First-principles data

Q: What does r2SCAN meta-GGA give for CrPt6Al [P4/mmm, tetragonal] (using the CrPt6In cell parameters)?
A: The computed bandgap is 0.00 eV.

Task: estimate the WC result for VCu3 [Fm-3m, cubic].
Answer: DOS within ~0.2 eV of E_F 0.559 states/eV per atom and avg. Fermi velocity v_F 2.766 10⁵ m/s

Task: estimate the PET-MAD-S 1.6 (machine-learned potential) result for ZrTiGeSi3 [C2] (+3.6% uniaxial strain along [001]).
Answer: E_strained − E_unstrained 14.41 meV/atom and stress along the uniaxial loading direction (positive for tension) 7.907 GPa

Q: What does SevenNet-0 (machine-learned potential) give for BaTiRuO6 [P-31c, trigonal]?
A: The bulk modulus is 75 GPa.

Q: What does DFT (PBEsol) give for Cr3FeCo4 [I4/mmm, tetragonal] (ε_biax = -3% in the (001) plane) (remark: doubtful)?
A: The relative change in the (001) interplanar spacing is 2.879 %.

Task: estimate the r2SCAN meta-GGA result for Ba6ZrO8 [Fm-3m] (+4.5% shear strain between [110] and [001]).
Answer: E_strained − E_unstrained 5.342 meV/atom and τ_shear 1.817 GPa

Q: What does HSE06 hybrid DFT give for Au6CdPb [Pmm2, orthorhombic]?
A: The formation energy is -0.05 eV/atom.

Task: estimate the r2SCAN meta-GGA result for TiIr2Ga [I4/mmm, tetragonal].
Answer: cell length a 4.078 Å, unit-cell parameter c 6.883 Å, mass density 14.57 g/cm^3, ⟨d_NN⟩ 2.668 Å, min. Ti–1NN distance 2.668 Å and maximum first-shell bond length around titanium 2.884 Å